Simulation summary

Task: estimate the r2SCAN+rVV10 result for Fe(100) grown on TiN(100).
Answer: work of separation W_sep 3.90 J/m², d_min (film–substrate) 1.92 Å and ΔΦ (Fe relative to TiN) 0.998 eV

Task: estimate the r2SCAN+rVV10 result for Hf3AlN(001) grown on SrGa4O7(110) (remark: this method failed a lab check: work of separation).
Answer: work of separation W_sep 2.54 J/m²

Task: estimate the r2SCAN+rVV10 result for 1L SnS supported on HfTe2.
Answer: energy per unit area to separate the interface into unrelaxed slabs 0.301 J/m², interfacial spacing 3.37 Å, contact work function 4.87 eV and change in vacuum level upon adsorption of the 2D material -0.112 eV

Task: estimate the r2SCAN+rVV10 result for Im-3m Ta(110) on Pna21 LiB3O5(100).
Answer: d_min (film–substrate) 2.06 Å and interfacial dipole 1.06 eV